Relaxed structures from a DFT study of Mn on Ge's site at the perfect screw dislocation in Ge (Fd-3m)

They can include metastable forms and reference structures, such as a clean host or a free molecule. Learned potentials proposed many of the starting structures, and made any amorphous part.

The defect in the dipole's cell (Ge575Mn, net moment 3.1 μB), relaxed in r2SCAN:
576
Lattice="21.2816 -19.7002 2.0054 20.7081 19.7002 -2.014 0 0 16.0607" pbc="T T T"
Ge 30.174 10.253 -1.007
Ge 27.843 9.471 -0.776
Ge 13.867 6.904 -0.66
Ge 13.87 9.364 -0.728
Ge 25.532 6.187 -0.568
Ge 16.187 10.209 -0.585
Ge 23.177 10.284 -0.571
Ge 16.18 12.671 -0.551
Ge 25.486 13.589 -0.611
Ge 18.558 6.139 -0.49
Ge 20.873 6.981 -0.482
Ge 20.859 9.442 -0.526
Ge 23.166 12.747 -0.517
Ge 18.496 13.51 -0.474
Ge 18.594 3.68 -0.342
Ge 18.465 15.969 -0.335
Ge 20.772 16.823 -0.313
Ge 20.698 19.279 -0.053
Ge 16.454 0.38 -0.031
Ge 40.783 0.404 0.007
Ge 14.194 -0.472 0.051
Ge 28.169 -0.349 0.055
Ge 5.83 0.471 0.087
Ge 25.784 -3.648 0.416
Ge 14.118 -2.936 0.376
Ge 5.711 2.92 0.377
Ge 36.041 3.628 0.406
Mn 30.491 0.534 0.478
Ge 33.707 2.793 0.525
Ge 28.111 -2.803 0.587
Ge 8.045 3.67 0.631
Ge 11.827 -6.293 0.747
Ge 11.837 -3.872 0.669
Ge 8.045 6.15 0.734
Ge 30.458 -6.967 0.874
Ge 31.354 6.962 0.867
Ge 31.357 9.426 0.948
Ge 10.36 9.42 1.01
Ge 9.472 -6.985 1.082
Ge 10.361 6.952 1.091
Ge 32.763 -6.132 1.215
Ge 29.039 3.757 1.211
Ge 29.016 6.205 1.187
Ge 12.693 10.204 1.228
Ge 32.745 -3.636 1.316
Ge 26.678 10.288 1.278
Ge 26.673 12.758 1.344
Ge 7.062 -2.774 1.437
Ge 12.756 2.799 1.405
Ge 15.054 6.105 1.394
Ge 17.362 9.403 1.438
Ge 24.352 9.468 1.418
Ge 15.004 13.495 1.441
Ge 15.076 3.644 1.549
Ge 22.048 6.167 1.533
Ge 17.373 6.943 1.49
Ge 24.365 7.006 1.45
Ge 19.68 10.243 1.48
Ge 19.666 12.703 1.527
Ge 21.979 13.546 1.515
Ge 4.747 -3.641 1.562
Ge 35.086 -2.914 1.583
Ge 26.74 2.897 1.573
Ge 10.756 -0.566 1.678
Ge 19.771 2.859 1.7
Ge 22.078 3.706 1.673
Ge 21.944 16.004 1.663
Ge 34.911 -0.464 1.884
Ge 26.735 0.424 1.896
Ge 17.551 -0.451 2.037
Ge 24.446 -0.398 1.982
Ge 2.276 0.438 1.99
Ge 12.974 0.371 1.966
Ge 19.855 0.403 1.983
Ge 37.252 0.382 1.99
Ge 6.971 -0.34 2.116
Ge 20.026 -16.839 2.279
Ge 22.334 -15.987 2.3
Ge 22.25 -3.696 2.306
Ge 17.601 -2.908 2.28
Ge 22.316 -13.527 2.437
Ge 19.959 -6.998 2.442
Ge 15.292 -3.752 2.384
Ge 24.559 -2.846 2.35
Ge 37.237 2.831 2.357
Ge 4.537 3.739 2.389
Ge 17.648 -12.764 2.48
Ge 24.631 -12.687 2.513
Ge 17.646 -10.301 2.531
Ge 24.634 -10.224 2.548
Ge 19.965 -9.46 2.488
Ge 15.302 -6.21 2.525
Ge 22.275 -6.155 2.453
Ge 15.325 -13.602 2.571
Ge 26.961 -6.921 2.627
Ge 10.625 -2.891 2.616
Ge 12.984 -9.496 2.735
Ge 26.951 -9.381 2.69
Ge 12.988 -7.044 2.742
Ge 29.323 -3.654 2.711
Ge 32.512 3.639 2.665
Ge 29.298 -6.126 2.827
Ge 9.201 3.007 2.765
Ge 32.533 6.108 2.806
Ge 30.089 0.511 3.024
Ge 9.101 0.597 3.05
Ge 30.175 10.264 3.011
Ge 33.971 -7.038 3.22
Ge 8.297 -6.128 3.161
Ge 30.171 2.941 3.212
Ge 11.55 6.113 3.169
Ge 8.313 -3.653 3.283
Ge 11.554 3.642 3.315
Ge 27.86 6.993 3.254
Ge 13.865 9.397 3.287
Ge 27.849 9.462 3.254
Ge 31.621 -2.857 3.382
Ge 13.875 6.931 3.357
Ge 16.188 10.217 3.428
Ge 23.173 10.276 3.441
Ge 25.48 13.578 3.391
Ge 18.55 6.131 3.522
Ge 25.535 6.189 3.45
Ge 20.867 6.975 3.529
Ge 20.854 9.436 3.486
Ge 16.176 12.678 3.46
Ge 23.162 12.738 3.495
Ge 18.492 13.518 3.541
Ge 36.266 -3.744 3.585
Ge 3.539 -2.838 3.63
Ge 16.269 2.819 3.617
Ge 25.561 3.726 3.575
Ge 38.576 -2.906 3.694
Ge 23.253 2.89 3.701
Ge 18.582 3.67 3.668
Ge 18.464 15.978 3.681
Ge 20.769 16.827 3.706
Ge 38.506 -0.448 3.937
Ge 27.966 -0.347 3.933
Ge 3.372 -0.393 3.986
Ge 21.031 -0.42 4.014
Ge 16.317 0.372 3.99
Ge 23.322 0.434 3.975
Ge 33.94 0.371 4.05
Ge 40.813 0.403 3.991
Ge 20.684 19.281 3.987
Ge 13.996 -0.488 4.1
Ge 5.631 0.458 4.065
Ge 23.513 -16.808 4.279
Ge 18.847 -16.028 4.321
Ge 18.771 -3.729 4.304
Ge 21.079 -2.876 4.28
Ge 18.792 -6.188 4.442
Ge 25.75 -3.647 4.429
Ge 14.115 -2.936 4.389
Ge 31.73 -0.551 4.429
Ge 5.708 2.921 4.392
Ge 36.055 3.648 4.432
Ge 18.827 -13.566 4.464
Ge 25.805 -13.504 4.523
Ge 21.144 -12.722 4.455
Ge 21.139 -10.261 4.498
Ge 23.458 -9.42 4.54
Ge 16.477 -7.027 4.52
Ge 23.454 -6.957 4.487
Ge 14.155 -12.787 4.629
Ge 16.477 -9.488 4.554
Ge 25.773 -6.113 4.587
Ge 11.78 -3.686 4.645
Ge 28.062 -2.786 4.558
Ge 33.736 2.805 4.568
Ge 28.126 -12.69 4.697
Ge 14.161 -10.331 4.694
Ge 28.129 -10.232 4.713
Ge 11.781 -6.165 4.749
Ge 7.989 3.857 4.685
Ge 8.001 6.276 4.765
Ge 30.47 -6.993 4.896
Ge 31.35 6.955 4.88
Ge 30.459 -9.453 4.968
Ge 10.366 9.422 5.027
Ge 31.354 9.421 4.959
Ge 9.466 -6.968 5.107
Ge 10.356 6.962 5.1
Ge 32.824 -6.3 5.227
Ge 29.033 6.158 5.237
Ge 32.833 -3.88 5.301
Ge 29.04 3.685 5.323
Ge 12.698 10.196 5.276
Ge 26.663 10.307 5.284
Ge 7.069 -2.815 5.42
Ge 15.052 6.092 5.408
Ge 24.347 9.468 5.432
Ge 26.658 12.766 5.359
Ge 12.767 2.76 5.452
Ge 22.041 6.168 5.545
Ge 17.372 6.937 5.506
Ge 24.356 7.005 5.463
Ge 17.361 9.401 5.452
Ge 19.681 10.243 5.495
Ge 19.667 12.705 5.539
Ge 15.015 13.483 5.469
Ge 21.985 13.55 5.528
Ge 4.75 -3.661 5.564
Ge 35.106 -2.935 5.607
Ge 26.715 2.916 5.604
Ge 15.084 3.624 5.569
Ge 9.067 0.549 5.693
Ge 19.763 2.858 5.71
Ge 22.07 3.709 5.683
Ge 21.951 16.012 5.677
Ge 35.181 -0.471 5.948
Ge 26.807 0.464 5.924
Ge 17.55 -0.455 6
Ge 6.848 -0.387 5.982
Ge 24.501 -0.389 6.016
Ge 19.837 0.403 5.967
Ge 37.436 0.378 6.021
Ge 12.859 0.327 6.13
Ge 2.277 0.436 6.055
Ge 20.035 -16.843 6.286
Ge 22.343 -15.995 6.309
Ge 22.25 -3.689 6.326
Ge 17.593 -2.909 6.285
Ge 22.322 -13.535 6.45
Ge 15.287 -3.757 6.402
Ge 24.56 -2.838 6.377
Ge 37.27 2.824 6.363
Ge 4.536 3.738 6.401
Ge 17.653 -12.754 6.497
Ge 24.638 -12.694 6.528
Ge 17.649 -10.293 6.548
Ge 19.967 -9.453 6.505
Ge 19.961 -6.993 6.462
Ge 15.301 -6.215 6.531
Ge 22.277 -6.15 6.471
Ge 15.335 -13.592 6.598
Ge 24.632 -10.235 6.562
Ge 26.951 -6.956 6.632
Ge 9.199 2.873 6.632
Ge 12.976 -9.493 6.72
Ge 26.957 -9.422 6.697
Ge 12.979 -7.033 6.706
Ge 29.27 -3.675 6.684
Ge 32.504 3.637 6.701
Ge 29.275 -6.144 6.827
Ge 10.627 -3.018 6.778
Ge 32.521 6.113 6.825
Ge 31.742 -0.639 7.011
Ge 30.171 10.258 7.023
Ge 10.727 -0.609 7.063
Ge 8.277 -6.125 7.184
Ge 31.626 -3.052 7.235
Ge 11.53 6.104 7.178
Ge 27.834 7.039 7.242
Ge 33.984 -7.052 7.289
Ge 8.274 -3.655 7.33
Ge 30.189 2.878 7.347
Ge 11.512 3.632 7.299
Ge 13.873 9.356 7.304
Ge 27.836 9.488 7.252
Ge 13.869 6.898 7.371
Ge 16.188 10.205 7.447
Ge 25.486 13.59 7.416
Ge 18.559 6.138 7.539
Ge 25.525 6.197 7.465
Ge 20.875 6.98 7.548
Ge 20.859 9.441 7.503
Ge 23.177 10.283 7.457
Ge 16.182 12.667 7.483
Ge 23.165 12.747 7.513
Ge 36.28 -3.759 7.604
Ge 3.557 -2.84 7.637
Ge 16.289 2.827 7.644
Ge 25.541 3.738 7.605
Ge 18.496 13.509 7.56
Ge 38.582 -2.911 7.721
Ge 23.234 2.894 7.714
Ge 18.596 3.68 7.688
Ge 18.466 15.968 7.703
Ge 20.771 16.823 7.723
Ge 33.859 0.321 7.912
Ge 38.537 -0.457 8.01
Ge 3.501 -0.392 8.014
Ge 20.983 -0.42 8.018
Ge 27.841 -0.394 8.038
Ge 16.461 0.381 8
Ge 23.279 0.436 7.968
Ge 40.812 0.405 8.037
Ge 20.69 19.277 7.995
Ge 14.199 -0.471 8.082
Ge 5.823 0.47 8.119
Ge 23.509 -16.806 8.304
Ge 18.865 -16.02 8.331
Ge 18.76 -3.724 8.317
Ge 21.066 -2.875 8.294
Ge 30.052 0.557 8.295
Ge 25.75 -3.666 8.443
Ge 14.119 -2.934 8.405
Ge 5.708 2.919 8.407
Ge 36.07 3.628 8.43
Ge 18.837 -13.562 8.476
Ge 25.807 -13.504 8.547
Ge 21.151 -12.72 8.465
Ge 21.143 -10.261 8.51
Ge 16.467 -7.027 8.537
Ge 23.452 -6.962 8.502
Ge 18.782 -6.185 8.457
Ge 33.756 2.763 8.55
Ge 14.145 -12.773 8.645
Ge 16.472 -9.487 8.571
Ge 23.459 -9.422 8.553
Ge 25.772 -6.129 8.596
Ge 28.066 -2.823 8.588
Ge 14.144 -10.304 8.706
Ge 11.838 -3.871 8.699
Ge 8.043 3.667 8.661
Ge 28.121 -12.67 8.764
Ge 28.125 -10.217 8.757
Ge 11.827 -6.29 8.777
Ge 8.043 6.146 8.764
Ge 30.463 -6.982 8.903
Ge 31.351 6.976 8.901
Ge 30.462 -9.448 8.983
Ge 10.359 9.411 9.041
Ge 31.358 9.438 8.977
Ge 9.472 -6.981 9.112
Ge 10.359 6.945 9.122
Ge 32.789 -6.207 9.248
Ge 28.998 6.282 9.23
Ge 32.795 -3.744 9.332
Ge 28.996 3.86 9.302
Ge 12.697 10.18 9.268
Ge 26.675 10.299 9.309
Ge 12.757 2.799 9.436
Ge 15.054 6.106 9.429
Ge 24.351 9.473 9.45
Ge 26.672 12.766 9.374
Ge 7.06 -2.773 9.467
Ge 17.375 6.941 9.522
Ge 24.362 7.011 9.485
Ge 17.363 9.401 9.471
Ge 19.68 10.242 9.512
Ge 15.006 13.483 9.481
Ge 21.98 13.545 9.547
Ge 4.745 -3.641 9.591
Ge 35.108 -2.941 9.616
Ge 26.717 2.922 9.614
Ge 15.076 3.644 9.582
Ge 22.047 6.169 9.566
Ge 19.666 12.701 9.56
Ge 10.757 -0.564 9.707
Ge 19.771 2.859 9.735
Ge 22.079 3.707 9.711
Ge 21.943 16.004 9.697
Ge 35.015 -0.487 9.92
Ge 24.385 -0.395 10.034
Ge 2.27 0.435 10.03
Ge 12.976 0.372 9.997
Ge 19.858 0.406 10.027
Ge 37.318 0.375 10.022
Ge 26.643 0.457 9.962
Ge 17.553 -0.449 10.074
Ge 6.968 -0.339 10.147
Ge 20.036 -16.839 10.306
Ge 22.341 -15.985 10.329
Ge 22.243 -3.696 10.338
Ge 17.602 -2.907 10.313
Ge 15.293 -3.75 10.416
Ge 24.548 -2.843 10.383
Ge 37.258 2.827 10.384
Ge 4.536 3.736 10.421
Ge 22.319 -13.526 10.467
Ge 17.654 -12.762 10.508
Ge 24.633 -12.688 10.543
Ge 19.966 -9.459 10.517
Ge 19.958 -6.998 10.472
Ge 22.272 -6.155 10.483
Ge 15.334 -13.603 10.599
Ge 17.648 -10.3 10.561
Ge 24.633 -10.227 10.578
Ge 15.303 -6.207 10.556
Ge 10.626 -2.888 10.645
Ge 26.949 -9.386 10.718
Ge 26.954 -6.928 10.651
Ge 29.299 -3.663 10.718
Ge 32.553 3.65 10.676
Ge 12.985 -9.491 10.765
Ge 12.989 -7.04 10.772
Ge 29.29 -6.135 10.843
Ge 9.2 3.007 10.795
Ge 32.546 6.12 10.828
Ge 30.084 0.612 10.895
Ge 30.176 10.274 11.041
Ge 9.1 0.597 11.079
Ge 8.297 -6.124 11.19
Ge 30.205 3.019 11.224
Ge 11.55 6.112 11.202
Ge 33.981 -7.069 11.264
Ge 8.313 -3.65 11.313
Ge 31.63 -2.949 11.325
Ge 11.553 3.641 11.346
Ge 27.85 7.03 11.302
Ge 13.864 9.395 11.331
Ge 27.845 9.488 11.292
Ge 13.874 6.93 11.395
Ge 25.482 13.578 11.425
Ge 25.533 6.199 11.488
Ge 20.855 9.435 11.518
Ge 16.189 10.213 11.463
Ge 23.173 10.277 11.474
Ge 16.176 12.673 11.498
Ge 23.163 12.738 11.527
Ge 36.265 -3.756 11.629
Ge 16.269 2.819 11.649
Ge 25.564 3.738 11.627
Ge 18.55 6.131 11.554
Ge 20.867 6.975 11.562
Ge 18.491 13.516 11.576
Ge 38.571 -2.91 11.734
Ge 3.539 -2.839 11.663
Ge 23.257 2.893 11.741
Ge 18.582 3.67 11.701
Ge 18.459 15.977 11.72
Ge 20.766 16.826 11.741
Ge 27.991 -0.324 11.914
Ge 38.479 -0.455 12.01
Ge 3.371 -0.394 12.022
Ge 16.317 0.373 12.024
Ge 23.331 0.441 12.048
Ge 33.979 0.387 12.033
Ge 40.793 0.398 12.047
Ge 20.678 19.28 12.03
Ge 31.778 -0.607 12.125
Ge 13.995 -0.486 12.132
Ge 21.037 -0.414 12.067
Ge 5.631 0.458 12.099
Ge 23.511 -16.81 12.313
Ge 18.86 -16.025 12.349
Ge 18.776 -3.725 12.337
Ge 21.085 -2.872 12.317
Ge 14.116 -2.934 12.42
Ge 5.708 2.922 12.424
Ge 18.833 -13.564 12.493
Ge 21.149 -12.719 12.484
Ge 21.143 -10.257 12.527
Ge 23.458 -6.951 12.516
Ge 18.796 -6.184 12.474
Ge 25.756 -3.636 12.454
Ge 36.071 3.653 12.453
Ge 25.803 -13.506 12.555
Ge 16.482 -9.483 12.584
Ge 23.461 -9.416 12.57
Ge 16.48 -7.022 12.55
Ge 25.777 -6.107 12.613
Ge 28.072 -2.773 12.576
Ge 33.754 2.824 12.593
Ge 14.167 -12.779 12.654
Ge 28.125 -12.692 12.728
Ge 14.166 -10.323 12.723
Ge 28.126 -10.235 12.742
Ge 11.781 -3.682 12.675
Ge 7.989 3.858 12.717
Ge 11.782 -6.161 12.778
Ge 8 6.278 12.796
Ge 30.458 -6.997 12.92
Ge 31.364 6.97 12.905
Ge 30.455 -9.457 12.995
Ge 31.359 9.432 12.984
Ge 9.466 -6.96 13.137
Ge 10.356 6.966 13.131
Ge 10.363 9.428 13.059
Ge 32.809 -6.31 13.25
Ge 32.811 -3.89 13.312
Ge 29.049 6.171 13.253
Ge 12.69 10.215 13.311
Ge 26.663 10.309 13.326
Ge 7.071 -2.815 13.45
Ge 29.082 3.702 13.361
Ge 15.052 6.09 13.441
Ge 26.658 12.768 13.396
Ge 12.766 2.76 13.483
Ge 17.372 6.936 13.538
Ge 24.356 7.008 13.5
Ge 17.362 9.399 13.485
Ge 24.347 9.469 13.466
Ge 19.682 10.242 13.526
Ge 15.007 13.489 13.5
Ge 4.752 -3.661 13.597
Ge 35.074 -2.941 13.637
Ge 26.755 2.916 13.634
Ge 15.083 3.622 13.601
Ge 22.041 6.17 13.579
Ge 19.67 12.704 13.57
Ge 21.986 13.549 13.559
Ge 9.069 0.55 13.722
Ge 19.764 2.86 13.743
Ge 22.071 3.711 13.719
Ge 21.954 16.011 13.707
Ge 17.549 -0.454 14.035
Ge 35.031 -0.482 14.034
Ge 6.852 -0.387 14.013
Ge 19.835 0.405 14.007
Ge 26.953 0.474 14.009
Ge 24.596 -0.368 14.064
Ge 2.274 0.435 14.092
Ge 37.331 0.366 14.085
Ge 12.855 0.326 14.161
Ge 20.03 -16.845 14.324
Ge 22.339 -15.999 14.343
Ge 17.595 -2.908 14.318
Ge 15.288 -3.754 14.434
Ge 22.271 -3.676 14.358
Ge 24.589 -2.822 14.414
Ge 37.246 2.82 14.405
Ge 4.535 3.738 14.434
Ge 22.32 -13.537 14.482
Ge 17.66 -12.749 14.525
Ge 19.973 -9.447 14.536
Ge 19.97 -6.985 14.492
Ge 22.288 -6.14 14.502
Ge 15.343 -13.585 14.624
Ge 24.636 -12.696 14.56
Ge 17.655 -10.287 14.578
Ge 24.63 -10.236 14.593
Ge 15.305 -6.211 14.562
Ge 31.428 -0.618 14.636
Ge 12.983 -9.486 14.749
Ge 26.955 -9.424 14.727
Ge 12.982 -7.027 14.735
Ge 26.945 -6.958 14.66
Ge 29.253 -3.684 14.713
Ge 9.201 2.874 14.663
Ge 32.516 3.688 14.7
Ge 10.627 -3.018 14.809
Ge 32.547 6.147 14.847
Ge 29.267 -6.151 14.853
Ge 10.726 -0.609 15.095
Ge 8.278 -6.125 15.216
Ge 31.593 -2.995 15.208
Ge 11.529 6.107 15.208
Ge 33.966 -7.024 15.329
Ge 30.266 2.749 15.269
Ge 11.513 3.634 15.329
Ge 27.848 7.015 15.277
Ge 8.275 -3.655 15.361
Ge 36.258 -3.753 15.637
Ge 25.559 3.726 15.633
Ge 3.56 -2.84 15.668
Ge 16.288 2.826 15.674
Ge 23.247 2.893 15.742
Ge 38.565 -2.907 15.754
Ge 38.492 -0.453 16.048
Ge 3.51 -0.392 16.042
Ge 21.007 -0.416 16.044
Ge 33.58 0.338 15.996
Ge 23.315 0.435 15.994
Ge 23.507 -16.806 16.338
Ge 18.768 -3.718 16.347
Ge 21.077 -2.871 16.324
Ge 18.85 -16.028 16.365
Ge 18.83 -13.566 16.508
Ge 21.146 -12.723 16.497
Ge 21.143 -10.26 16.541
Ge 23.462 -6.954 16.534
Ge 18.79 -6.178 16.488
Ge 25.807 -13.502 16.579
Ge 16.481 -9.476 16.601
Ge 23.462 -9.418 16.584
Ge 16.474 -7.018 16.567
Ge 25.786 -6.118 16.629
Ge 14.163 -12.75 16.671
Ge 14.156 -10.287 16.736
Ge 28.121 -12.666 16.795
Ge 28.126 -10.211 16.789
Ge 30.463 -9.436 17.014
